DFT results

VZrCN (R3m)
functional: TPSS
density of states N(E) averaged over approximately E$_{F}$ ± 0.2 eV: 0.454 states/eV per atom
mean Fermi velocity ⟨v$_{F}$⟩: 3.977 10⁵ m/s

rhombohedral BiAlO$_{3}$ (R3c)
functional: DD-r²SCANH
remark: doubtful: the step to a band edge, which was taken from another method's bands, may not hold here
calculated bandgap: 4.74 eV